Calculated properties

[DFT (PBEsol)] Li3UO4 (Pmmm): maximum local spin moment = 0.803 μ_B, energy relative to the ordered I4/mmm structure = 178.4 meV/atom
[r²SCAN+D3(BJ)] triclinic C14H10Cl4FeO2S7 (P-1): maximum local spin moment = 3.875 μ_B
[PBEsol+U] monoclinic Rb2PuO2Cl4 (C2/m), (001) plane strained biaxially by +2.4%: maximum local spin moment = 2.356 μ_B
[r²SCAN+rVV10+SOC] triclinic C12H36Cl12O6S6Tc3 (P-1), pressure: 3 GPa: maximum local spin moment = 2.410 μ_B, magnitude of the largest atomic orbital magnetic moment = 0.031 μ_B
[DFT (r2SCAN)] CuTa2O6 (P42/mnm), -4.5% uniaxial strain along [110], other dimensions held: maximum local spin moment = 0.731 μ_B, energy relative to the unstrained structure = 19.86 meV/atom, applied uniaxial stress (σ > 0 for tension) = -15.19 GPa
[PBE+U] triclinic Li6FeO4 (P1): maximum local spin moment = 3.650 μ_B
[r²SCAN+rVV10] Pb4MnSe2Te3 (I4mm) (remark: not the ground state): maximum local spin moment = 4.586 μ_B
[hybrid DFT (HSE06)] tetragonal NdBiSbO4I (I4/mmm): maximum local spin moment = 2.829 μ_B